1. Cd2SnSiN4 in Pc: PBE a 5.572 Å, unit cell dimension b 7.054 Å, unit-cell edge length c 5.718 Å, D_calc 6.319 g/cm3, mean distance to the closest neighbouring atom 1.964 Å, interaxial angle β in the conventional cell 90.02 °
2. Ag5CuSn2 in Pmm2, strained +4.5% in shear between [010] and [100]: PBE mean distance to the closest neighbouring atom 2.900 Å, shortest Ag–neighbor distance in the first coordination shell 2.871 Å, longest Ag–neighbour distance in the first coordination sphere 3.076 Å
3. CoPt4Pd3Si8 in Pm, +3.6% uniaxial strain parallel to [100]: r2SCAN cell volume per atom 14.7 A^3/atom
4. SnSe, ultrathin sheet, biaxial strain ε_∥ = +1.2%: HSE06@PBE theoretical minimum direct energy gap 1.437 eV